Calculated properties

Task: estimate the rev-vdW-DF2 result for SiMe3Cl adsorbed on bare Au(111) (coverage 0.86 per nm², intact) (remark: the same calculation in r2SCAN+rVV10 missed its lab check; the real surface's reconstruction is left out).
Answer: electronic adsorption energy ΔE_ads, exothermic negative -0.46 eV

Task: estimate the hybrid DFT (HSE06) result for tin replacing lanthanum in hexagonal lanthanum oxide (P-3m1, no. 164) (M_tot = 0 μ_B at q = -1, M_tot = 1 μ_B at q = -2, metastable state at q = -1) (remark: one charge is never the lowest (negative U); the host itself traps this carrier about as well).
Answer: transition level ε(-1/-2) measured from the VBM 4.90 eV and transition level ε(-1/-2) measured down from the CBM 0.34 eV

Q: What does RPBE on r²SCAN geometries give for P substituting for W in amorphous Ta40W35Si25 (mean value over the sites sampled) (remark: not checked against measurements; a learned potential made the glass; only 1 site gave a value; sites were chosen for an easy hop of the host's atom)?
A: The defect-pair binding energy with a neighbouring V_W (positive: attractive, negative: repulsive) is 0.52 eV and the vacancy-hop activation energy relative to W self-diffusion (migration barrier difference minus binding energy) is -1.66 eV.

Task: estimate the DD-r²SCAN result for magnesium replacing silicon neighboring beryllium replacing silicon in 4H-silicon carbide (ground-state configuration in each charge state) (remark: not checked against measurements).
Answer: P_min (q = 0), lowest principal value of the elastic dipole tensor Pij (P > 0 for expansion) 3.4 eV, intermediate principal elastic dipole component, charge 0 (sign convention: positive = expansive) 11.7 eV and largest principal value of the elastic dipole tensor in charge state 0 (positive for lattice expansion) 13.0 eV

Q: What does hybrid DFT (HSE06) give for an O vacancy with added 2 H near the interface of amorphous SiO2 on β-Ga2O3(-201) (1.0 Å into the β-Ga2O3 from interface 1) (remark: one site in one model; the passivant doesn't stay bonded at the defect; a nearby site is lower; a lower state of another sort isn't counted; includes a wider rearrangement of the stack; its depth differs with its charge; not checked against measurements)?
A: The binding energy (positive if bound) relative to 2 free H atoms (Fermi level at the VBM of β-Ga2O3) is 11.01 eV.

Task: estimate the LDA on r²SCAN+rVV10 geometries result for a free-standing (101) film of 8 cation layers cut from non-polar orthorhombic (Pbcn) Hf0.5Zr0.5O2 (indexed on a 4.9 × 5.7 × 5.2 Å cell, Hf and Zr in alternate planes, with 3 H2O taken up on each face per 41 Å² cell) (remark: the same calculation in r2SCAN+rVV10 missed its lab check).
Answer: surface energy γ (mean of both faces, relative to the crystal and free H2O at 0 K) -0.38 J/m²

Q: What does RPBE//rev-vdW-DF2 give for adsorbed Ni(NO) on Al-terminated NiAl(100) (remark: the same calculation in rev-vdW-DF2 missed its lab check; some starts fell apart, so it may be short-lived)?
A: The formation energy w.r.t. Ni(s) + NH3(g) + H2O(g) + H2(g) is 1.43 eV.

Task: estimate the RPBE//rev-vdW-DF2 result for the dissociation of adsorbed SiClCH3 into adsorbed SiCH3 and Cl on Mo/Si-terminated tetragonal MoSi2(110) (remark: not checked against measurements).
Answer: reaction energy E_rxn, non-interacting separate adsorbates -0.36 eV

Task: estimate the rev-vdW-DF2 result for an ordered monolayer of the thiol C10H5F17S (R-SH → RS* + H*, R = 1H,1H,2H,2H-perfluorodecyl, H* on a surface anion) on bare tetragonal SrTiO3(001), TiO2-ended (1.65 molecules per nm², 1 per cell).
Answer: number of gauche defects in the tails 1 per cell, average number of bonds anchoring the adsorbate to the surface 2 per molecule, bond length between the molecule's anchoring S atom and the substrate Ti 2.35 Å and bond length between the molecule's anchoring F atom and the substrate Ti 2.45 Å

Q: What does CCSD(T)//ωB97X-D3(BJ) give for gaseous Zr(GeH3)Cl3 (name: trichloro(germyl)zirconium) (remark: not checked against measurements)?
A: The IE_v is 9.59 eV, the first adiabatic ionization energy (cation relaxes to a rearranged structure) is 8.91 eV, the vertical electron affinity is 1.34 eV, the adiabatic electron affinity is 1.80 eV and the VDE of the anion is 2.20 eV.

Q: What does binary-encounter-Bethe (BEB) theory on G0W0 levels//ωB97X-D3(BJ) give for gaseous Ga(NEtMe)2 (name: bis(ethylmethylamido)gallium) (remark: not checked against measurements)?
A: The total EI cross section (8 eV) is 0.110 Å², the total EI cross section (10 eV) is 0.982 Å², the total EI cross section (12 eV) is 1.98 Å², the total EI cross section (15 eV) is 4.60 Å², the total EI cross section (20 eV) is 10.4 Å² and the total EI cross section (30 eV) is 18.7 Å².

Q: What does r²SCAN+rVV10 give for a single W adatom on Cu(100) with 0.25 ML Ge substituted into the top layer (remark: not checked against measurements; the adatom is metastable, as it's lower once it enters or rearranges the surface; it may sink or react before it hops; a lower route may have been missed; functionals disagree on its spin; the added element's arrangement is assumed)?
A: The adatom migration barrier for hopping in the most favourable direction is 0.743 eV and the barrier for replacement of a surface-layer atom by the adatom (exchange process) is 0.190 eV.

Task: estimate the LAK with a full core hole on r²SCAN geometries result for an O atom (neighbours Zn at 2.03 Å (which has 4 O), In at 2.10 Å (5 O), Zn at 2.17 Å (5 O), In at 2.17 Å (6 O); 3.36 Å from the defect) at an O vacancy (charge 0; the missing O was bonded to 2 In and 2 Zn; nearest metals Zn at 1.4 Å, In at 1.8 Å, Zn at 1.9 Å, In at 2.5 Å and In at 3.5 Å) in amorphous multicomponent oxide with In, Ga and Zn cations in a mole ratio of 2:1:3 (1 eV broadening, energies calibrated against the measured ZnO peak) (remark: not checked against measurements; a learned potential made the glass).
Answer: O K-edge absorption cross section at the 1st of 2 peaks 0.90 Mb and absolute height of the 2nd of 2 peaks in the oxygen K-edge absorption spectrum 0.67 Mb

Task: estimate the DFT (r2SCAN) result for an O atom (bonded to 3 In and 1 Ga; 3.17 Å from the defect) at an O vacancy holding two H (charge 0; as two H on metals; the missing O was bonded to 2 In and 2 Ga; nearest metals In at 1.9 Å, Ga at 2.1 Å, In at 2.1 Å, Ga at 2.9 Å and Ga at 3.4 Å) in a-InGaO (In:Ga = 2:1) (remark: such values missed their lab check; a learned potential made the glass; includes a lasting rearrangement of the glass).
Answer: electric quadrupole coupling constant C_Q of the O-17 nucleus 3.06 MHz and quadrupolar asymmetry 0.80

Q: What does rev-vdW-DF2 give for the transition state for diffusion of S into the Al-terminated γ-TiAl(110) surface (indices of the four-atom cell, 1.5 S atoms/nm², between its most stable site up to 2.15 Å deep and that 2.15 to 5 Å deep)?
A: The height of S relative to the top atomic plane of the clean surface is -4.72 Å, the nearest-neighbor S–Al distance is 2.10 Å, the nearest-neighbor S–Ti distance is 2.15 Å and the Bader net atomic charge Q(S) is -1.86 e.

Q: What does DFT (r2SCAN) give for interstitial H in amorphous In-Sn-O with an In/Sn atomic ratio of 1/1 (charge state q = -1, hydroxyl with r(O–Sn) = 2.05, 2.14 Å and r(H···O) = 2.44 Å to the next O) (remark: a learned potential made the glass; this method's wavenumbers just missed their lab check)?
A: The ν_O-H (harmonic) is 3313 cm-1, the O–H bond length is 0.982 Å and the Bader atomic charge of H is 0.53 e.

Task: estimate the DFT (r2SCAN) result for Ni at the bcc Mo Σ9 (221)[1-10] symmetric tilt GB (solute coverage of one atom per 0.89 nm²) (remark: not checked against measurements).
Answer: surface binding energy of the solute relative to a substitutional site in bulk Mo, negative for binding, at the most stable site on either fracture surface -1.48 eV

Q: What does DFT (r2SCAN) give for Ta on the Si site at the Σ11 (113)[1-10] symmetric tilt grain boundary in fluorite NiSi2 (solute coverage of one atom per 0.72 nm²) (remark: not checked against measurements)?
A: The segregation energy from its most stable form, off the lattice sites beside an empty Si site, in bulk NiSi2 (negative if bound) (most stable site) is -1.58 eV.

Q: What does DFT (r2SCAN) give for pentatitanium trisilicide (Ti5Si3) (P63/mcm, no. 193) (Mn5Si3-type crystal, [10-10] tensile test, cell otherwise free to relax) (remark: past the first instability in r2SCAN)?
A: The effective elastic modulus of the slowest sound wave at tensile strain ε = 20% is 32.4 GPa and the effective elastic modulus of the slowest sound wave at tensile strain ε = 22.5% is 21.7 GPa.

Task: estimate the DFT (PBEsol) result for a single Pt self-adatom on Pt(111) under 1.5% biaxial tension (remark: the same calculation in r2SCAN+rVV10 missed its lab check on metal adatoms).
Answer: energy of adsorption from the free atom (negative for stable adsorption) -5.162 eV

Q: What does optB86b-vdW give for a 5-layer stack of InSe in AbbA BccB AbbA CaaC AbbA stacking (sites labeled bottom to top, uppercase for anions and lowercase for cations) (remark: not checked against measurements)?
A: The VBM relative to the vacuum level above is -5.561 eV and the E_CBM − E_vac (top side) is -4.965 eV.

Q: What does ωB97M-V/SMD//B3LYP-D4 with no outer waters give for the aqueous conversion of [Bi(NO3)2(H2O)4]⁺ (distorted dodecahedral, singlet, ligand bound by 4 O) to [Bi(NO3)2(H2O)6]⁺ (dodecahedral, singlet, ligand bound by 2 O) (balanced by liquid water; ligand, in any protonation state: nitrate) (remark: not checked against measurements)?
A: The standard Gibbs energy change at 25 °C is 10.1 kJ/mol.

Task: estimate the ωB97M-V/SMD//B3LYP-D4 result for INT3 for the aqueous F⁻ cleavage of the Si-O bond in the Si(OSiH3)F2-OSiH3 cluster model of SiO2 (4 further explicit waters, etchant at 1 mol/L, associative path; at this point: adduct).
Answer: WBI(Si–O_leaving) 0.35, partial charge on the central Si from IAO population analysis 1.93 e and net atomic charge of the leaving O from IAO population analysis -0.84 e

Q: What does B3LYP-D4/C-PCM give for the third transition state in the aqueous cleavage of the Si-As bond of SiF3-AsH2 (a cluster model of arsenic-doped silicon) by water (3 further explicit waters, in pure water, associative path; at this point: Si-As breaks and 2 H transfers)?
A: The r(Si–As_leaving) is 2.490 Å and the imaginary frequency magnitude is 1089 cm-1.

Task: estimate the DFT (r2SCAN) result for a Ga atom (bonded to 4 O; to 5 O without the defect; 3.00 Å from the defect) at interstitial H (charge -1; as a hydroxyl; nearest metals Ga at 2.4 Å, In at 2.7 Å, Ga at 2.8 Å, Ga at 3.0 Å and Ga at 3.0 Å) in amorphous multicomponent oxide with In, Ga and Zn cations in a mole ratio of 3:2:1 (remark: such values missed their lab check; a learned potential made the glass; metals trap two of the electrons, and in HSE06 such forms are almost never as stable as charge +1).
Answer: ⁷¹Ga quadrupole coupling constant (C_Q) 23.4 MHz and quadrupolar asymmetry 0.61

Task: estimate the TASK result for a gallium vacancy near the interface of Al2O3 with the As-terminated (001) surface of In0.5Ga0.5As (d = 2.4 Å from interface 1 on the In0.5Ga0.5As side, upper In0.5Ga0.5As (001) face with As termination contacting Al2O3, 4×As coordination) (remark: one site in one model; includes a wider rearrangement of the stack; not converged with the cell's size; the same calculation in HSE06 missed its lab check).
Answer: Et − Ev (-1/-3), In0.5Ga0.5As 0.70 eV

Q: What does ωB97M-V/C-PCM//B3LYP-D4 give for neutral hydrolysis of the Si-O bond of Si(CF3)(OH)2-OSiH3 in water (cluster model of a low-k film or silane monolayer) (+3 explicit H2O, pure H2O, associative) (remark: this method missed its lab check)?
A: The ΔG(separated reactants → reactant complex) at 25 °C is 5.2 kJ/mol, the ΔG of TS1 for Si-O bond formation at 25 °C with respect to the separate reactants is 25.2 kJ/mol, the G_rel of the 1st intermediate (adduct, T = 25 °C, referenced to separated reactants) is 24.8 kJ/mol, the relative Gibbs energy of the adduct INT2 (25 °C, separated reactants as zero) is 50.7 kJ/mol, the Gibbs free energy of the third intermediate (adduct) relative to the separated reactants at 25 °C is 42.5 kJ/mol and the ΔG‡ of TS4 (Si–O bond scission) measured from the separated reactants at 25 °C is 42.9 kJ/mol.

Task: estimate the HSE06 on r²SCAN geometries result for an O atom (bonded to 2 In and 1 Ga at 1.84 to 2.13 Å) (the lower in coupling of 2 such) in a-InGaO (In:Ga = 1:2) (pristine structure from quench run 8) (remark: such values missed their lab check; a learned potential made the glass).
Answer: electric quadrupole coupling constant C_Q of the O-17 nucleus 5.81 MHz

Task: estimate the transition-state theory with Eckart tunneling on ωB97M-V//ωB97X-D3(BJ) result for the gas-phase ligand exchange InCl3 + Si(CH3)3(N(CH3)2) → In(N(CH3)2)Cl2 + SiCl(CH3)3 (remark: not checked against measurements; the pair may be trapped as a complex).
Answer: high-pressure-limit log₁₀(reaction efficiency per collision) at 100 °C -10.9, high-pressure-limit log₁₀(reaction efficiency per collision) at 200 °C -10.2, high-pressure-limit log₁₀(reaction efficiency per collision) at 300 °C -9.6 and high-pressure-limit log₁₀(reaction efficiency per collision) at 400 °C -9.2

Q: What does ωB97M-V/C-PCM//B3LYP-D4 give for the Si-N bond-breaking reaction in wet etching of silicon nitride by aqueous H3PO4 plus H3O⁺ (cluster model Si(OH)3-N(SiH3)2) (with 3 extra water molecules treated explicitly, 1 mol L⁻¹ preassembled etchant, via an associative pathway) (remark: this method missed its lab check)?
A: The ΔG(separated reactants → reactant complex) at 25 °C is 27.2 kJ/mol, the ΔG of TS1 for Si-O bond formation at 25 °C with respect to the separate reactants is 53.8 kJ/mol, the ΔG of the adduct intermediate with respect to the separate reactants at 25 °C is 30.0 kJ/mol, the G(TS2) − G(separated reactants) for the Si–N bond-breaking step at 25 °C is 44.9 kJ/mol and the G(product complex) − G(separated reactants) at 25 °C is -15.3 kJ/mol.

Task: estimate the transition-state theory with Eckart tunneling on PBE0-D3(BJ)//ωB97X-D3(BJ) result for the gas-phase oxidative addition Rh(acac)(cod) + N2H4 → Rh(acac)(NH2)2(cod) (acac: acetylacetonate, cod: 1,5-cyclooctadiene) (remark: the same calculation in ωB97M-V missed its lab check on rates; spin-contaminated; may be far slower at low pressure).
Answer: log₁₀[k∞(100 °C)/(cm³ molec⁻¹ s⁻¹)] -43.1, log₁₀[k∞(200 °C)/(cm³ molec⁻¹ s⁻¹)] -37.0, log₁₀[k∞(300 °C)/(cm³ molec⁻¹ s⁻¹)] -33.1 and log₁₀[k∞(400 °C)/(cm³ molec⁻¹ s⁻¹)] -30.2

Task: estimate the rev-vdW-DF2//r²SCAN+rVV10 result for GeH4 adsorbed on hydroxylated bixbyite In2O3(111) with 3.4 × 10¹⁴ bridging OH per cm² (0.56 intact molecules per nm²) (remark: not checked against measurements).
Answer: electronic adsorption energy ΔE_ads, exothermic negative -0.30 eV